Computed values

Formula  Symmetry  Method  Remark  Mixing energy relative to InAl2BP4 and InGa2BP4 in the Amm2 structure [meV/atom]
AlBGaInP4  Pm, no. 6  r2SCAN0  doubtful: it includes the strain energy of another functional's geometry  0.172